First-principles data

Compound & Case & Theory & Remark & Segregation energy from the same sort of site in bulk TiSi2 (negative if bound) (most stable site) [eV] \\
\hline
substitutional S on Si sites at the (113) twin boundary in C54 TiSi$_{2}$ & 1.4 solute atoms per nm², with a the shortest axis and c the longest & PBEsol & not checked against measurements & -0.35 \\